We ran LAK on r2SCAN geometries on an O atom (bonded to 1 Ga and 2 Zn; 3.23 Å from the defect) at interstitial H (charge +1; as a hydroxyl; nearest metals Ga at 2.3 Å, Zn at 2.3 Å, Ga at 2.4 Å, Ga at 2.6 Å and Zn at 2.8 Å) in amorphous Ga-Zn mixed oxide with a molar Ga-to-Zn ratio of 1:1 (remark: such values missed their lab check; a learned potential made the glass) and found that its ¹⁷O quadrupole coupling constant (C_Q) is 4.67 MHz.
We ran scalar-relativistic CCSD(T) on a free pair of neutral bromine and technetium atoms (lowest-energy state found, with respect to the isolated atoms) (remark: not checked against measurements; less sure, as one determinant describes the pair poorly) and found that its interatomic potential at 2.2 Å is -2.544 eV.
We ran ωB97M-V//ωB97X-D3(BJ) on gaseous GeH3(NCO) (name: (isocyanato)germane) and found that its ΔE_relax (cation, neutral geometry → cation geometry) is -0.31 eV.
We ran r2SCAN ΔSCF on r2SCAN+rVV10 geometries on a C atom (in C2H7N, which has no bond to the surface; bonded to 3 H and N; one of 2 alike) of reacted Sn(NMe2)4 (split into C6H20N3Sn (with H2 from the slab, with no bond to the surface) and C2H7N (with H from the slab, with no bond to the surface)) on TiN(111) slab capped by a complete O plane in place of the next N plane, with one O–H bond per three capping O atoms (1.08 nm⁻² coverage) (remark: its lab check passed, but had no case like this; an idealized termination; other products may be lower; the hole is probably overscreened in this small cell) and found that its EB(C 1s) (EF = 0, calibrated to one experimental line) is 286.21 eV.
When an ordered monolayer of the thiol C10H5F17S (R-SH → RS* + H*, R = 1H,1H,2H,2H-perfluorodecyl, H* on a surface anion) on bare wurtzite ZnO(10-10) is calculated with BEEF-vdW on rev-vdW-DF2 geometries (remark: not checked against measurements; a small difference, which magnifies errors), the ΔE_rxn per additional molecule for a coverage change from 1.99 to 2.39 nm⁻² (exothermic if negative) is -2.5 eV and the ΔE_rxn per additional molecule for a coverage change from 2.39 to 2.98 nm⁻² (exothermic if negative) is -2.7 eV.
When near-interface oxygen vacancy in a-Al2O3/a-InGa3Zn2O8 (interface 1, depth 2.4 Å into a-InGa3Zn2O8, CN(Ga) = 2, CN(Zn) = 2) is calculated with HISS (remark: one site in one model; includes a wider rearrangement of the stack; not converged with the cell's size; a lower structure may be missing; the same calculation in HSE06 missed its lab check), the U_eff = E(q+1) + E(q−1) − 2E(q) at q = +1 is -0.15 eV.
We ran r2SCAN-D4//ωB97X-D3(BJ) on the gas-phase dissociative electron attachment e⁻ + TiCl3(OAc) → TiCl3 + OAc⁻ (remark: not checked against measurements) and found that its thermochemical threshold Eth(0 K) is 1.18 eV.
We ran harmonic transition-state theory on optB88-vdW//rev-vdW-DF2 on *MoOBr2 → *MoBr2 + *O over Mo(321) (remark: the same calculation in rev-vdW-DF2 missed its lab check on barriers; a pose with a barely broken bond is lower; further bonds break past the saddle) and found that its log10(kf/s⁻¹) at 200 °C is 10.1, its log10(kf/s⁻¹) at 300 °C is 10.6 and its log10(kf/s⁻¹) at 400 °C is 11.0.
We ran r2SCAN with HSE06 band edges on the Ti interstitial (Ti_{i}) in corundum-type gallium(III) oxide (remark: a lower state may be missing; a further charge may be stable) and found that its lowest stable defect charge state is 0.00 e.
When a freestanding 1.76-nm-thick (11-20)-oriented thin film of ruthenium (Ru) (P6_3/mmc) ([1-100] transport, 13 ML slab, 300 K) is calculated with PBEsol on rescaled r2SCAN geometries (remark: not checked against measurements; functionals differ widely on its moments), the width-normalised Sharvin conductance GSh/W is 16.9 G₀/nm, the area-normalized ballistic conductance is 0.749 ×10¹⁵ S/m², the per-area ballistic conductance ratio (G/A)/(G/A)_bulk is 0.528 and the conductivity relative to bulk at the same constant relaxation time is 0.237.
When vapor-phase W(C2H4)(CO)5 splitting into neutral W(C2H4)(CO)4 and CO fragments is calculated with B2GP-PLYP-D3(BJ)//ωB97X-D3(BJ) (remark: not checked against measurements), the 0 K bond dissociation energy is 1.69 eV.
We ran RPBE on rescaled r2SCAN geometries on a free-standing 0.44 nm diameter [001] nanowire of MoSi2 (I4/mmm) (9 atoms per repeat, as Mo3Si6) (remark: this method missed its lab check on elements' work functions; partly reconstructed from the ideal cut) and found that its work function is 4.12 eV.